| Formula | Space group | Case | Functional | Remark | Result |
|---|---|---|---|---|---|
| LaO3 | Cmcm | (100) face, 10.1 Å thin film | r2SCAN | - | average DOS within approximately ±0.2 eV of the Fermi level 0.184 states/eV per atom |
| Fe2PtNi4 | Cm | - | r2SCAN | - | average DOS within approximately ±0.2 eV of the Fermi level 0.786 states/eV per atom; near-EF spin polarization -61.86 %; largest on-site spin moment 3.183 μ_B |
| PtPdSe4 | C2/m | freestanding sheet, 2-layer slab | OFR2 | - | average DOS within approximately ±0.2 eV of the Fermi level 0.222 states/eV per atom |
| Ta3Mo4 | R-3m | (0001) surface, 6.5 Å film | HSE06 | - | average DOS within approximately ±0.2 eV of the Fermi level 0.892 states/eV per atom |
| VWCr2 | Fm-3m | (110) face, 6.2 Å thin film | MVS | - | average DOS within approximately ±0.2 eV of the Fermi level 1.147 states/eV per atom |
| Sc2HfIn | P4/mmm | (110) face, 9.2 Å thin film | r²SCAN+SOC | - | average DOS within approximately ±0.2 eV of the Fermi level 1.000 states/eV per atom |
| Pd5Sn | C2/m | (110) face, 10.8 Å thin film | PBEsol | - | average DOS within approximately ±0.2 eV of the Fermi level 0.795 states/eV per atom |
| Sr2N2F | C2/c | - | PBEsol | - | average DOS within approximately ±0.2 eV of the Fermi level 0.324 states/eV per atom |
| Zr3TaC2N2 | R-3m | (11-20) face, 6.4 Å thin film | PBEsol | doubtful | average DOS within approximately ±0.2 eV of the Fermi level 0.408 states/eV per atom |
| SrGa5 | P6/mmm | (10-10) surface, 11.8 Å film | HSE06 | doubtful | average DOS within approximately ±0.2 eV of the Fermi level 0.428 states/eV per atom |
| Ba2Pt6GeAs | R-3m | (11-20) face, 13.4 Å thin film | PBEsol | - | average DOS within approximately ±0.2 eV of the Fermi level 0.388 states/eV per atom |
| Pd2AuZn6 | P-62m | (10-10) face, 6.4 Å thin film | TM | - | average DOS within approximately ±0.2 eV of the Fermi level 0.415 states/eV per atom |
| ScPtAgIn | - | (110) film, about 12 Å thick, with Au for the outermost Ag | MS0 | doubtful | average DOS within approximately ±0.2 eV of the Fermi level 0.467 states/eV per atom |
| Sc2Au3Ag | - | slab cut parallel to the (110) plane, thickness: approx. 12 Å | PBEsol | - | average DOS within approximately ±0.2 eV of the Fermi level 0.549 states/eV per atom |
| SrTl3 | Pm-3m | (111) face, 14.1 Å thin film | HSE06 | - | average DOS within approximately ±0.2 eV of the Fermi level 0.487 states/eV per atom |
| Sc5Pt4Ga | P4/mmm | - | r2SCAN | - | average DOS within approximately ±0.2 eV of the Fermi level 0.534 states/eV per atom |
| VPd3Cu2 | P4/mmm | - | HSE06 | - | average DOS within approximately ±0.2 eV of the Fermi level 0.547 states/eV per atom |
| AuBi | - | (10-10) film, about 12 Å thick, with Sn for the outermost Bi | LDA | - | average DOS within approximately ±0.2 eV of the Fermi level 0.362 states/eV per atom |
| NbNi2Al | P63/mmc | (10-10) face, 10.4 Å thin film | v2-sregTM | - | average DOS within approximately ±0.2 eV of the Fermi level 0.903 states/eV per atom |
| Y3Cu4Zn2 | C2/m | - | LDA | - | average DOS within approximately ±0.2 eV of the Fermi level 0.717 states/eV per atom |
| Rh4Ni5 | - | (100) film, about 8 Å thick ({110} on the underlying cubic axes), with Co for the outermost Ni | HSE06 | - | average DOS within approximately ±0.2 eV of the Fermi level 0.314 states/eV per atom; near-EF spin polarization -23.35 %; largest on-site spin moment 2.326 μ_B |
| YRhPdZn | F-43m | (110) surface, 6.8 Å film | LDA | doubtful | average DOS within approximately ±0.2 eV of the Fermi level 0.511 states/eV per atom |
| Au3Sb2 | R-3m | (11-20) face, 4.0 Å thin film | LDA | - | average DOS within approximately ±0.2 eV of the Fermi level 0.490 states/eV per atom |
| Ag4In | R-3m | (10-11) face, 7.7 Å thin film | HSEsol | - | average DOS within approximately ±0.2 eV of the Fermi level 0.301 states/eV per atom |
| VCo3 | R-3m | (0001) face, 8.0 Å thin film | r2SCAN | doubtful | average DOS within approximately ±0.2 eV of the Fermi level 0.634 states/eV per atom; near-EF spin polarization -78.05 %; largest on-site spin moment 1.789 μ_B |
| TlInSe | C2/m | (100) surface, 21.6 Å film | TM | - | average DOS within approximately ±0.2 eV of the Fermi level 0.145 states/eV per atom |
| Mo3MnGa2C2 | P3m1 | (11-20) face, 4.5 Å thin film | HSE06 | - | average DOS within approximately ±0.2 eV of the Fermi level 0.231 states/eV per atom; near-EF spin polarization 42.67 %; largest on-site spin moment 3.762 μ_B |
| Mg3Rh2Cu | P4/mmm | (110) face, 8.9 Å thin film | optB88-vdW | - | average DOS within approximately ±0.2 eV of the Fermi level 0.500 states/eV per atom |
| Co4InS8 | F-43m | (001) face, 14.4 Å thin film | r2SCAN | - | average DOS within approximately ±0.2 eV of the Fermi level 0.499 states/eV per atom |
| TaAu2Cu | P4mm | (110) face, 10.1 Å thin film | MS-PBEl | - | average DOS within approximately ±0.2 eV of the Fermi level 0.652 states/eV per atom |
| YPt2Al | P63/mmc | - | MVS | - | average DOS within approximately ±0.2 eV of the Fermi level 0.500 states/eV per atom |
| TaSn | - | slab cut parallel to the (001) plane, thickness: approx. 11 Å | LDA | - | average DOS within approximately ±0.2 eV of the Fermi level 0.460 states/eV per atom |